Computed values

Crystal, Space group, Method, DOS at EF [per eV per atom]
PdAg14Au, "Amm2, orthorhombic", DFT (r2SCAN), 0.30
Pt3GeBi2, "Cmcm, orthorhombic", DFT (r2SCAN), 0.37
Zr3Mn2Au, "P4/mmm, tetragonal", DFT (r2SCAN), 0.70
Y3MgAgAu2In2, "Amm2, orthorhombic", DFT (r2SCAN), 0.49